{"compound": "MgCu4Sn", "space_group": "F-43m", "system": "at 16 GPa", "method": "PBE", "mean atomic volume [A^3/atom]": 13}
{"compound": "MgCdZn2O4", "space_group": "Pm", "system": "-0.8% biaxial strain in the (001) plane", "method": "LDA", "electron effective mass [m0]": 0.14}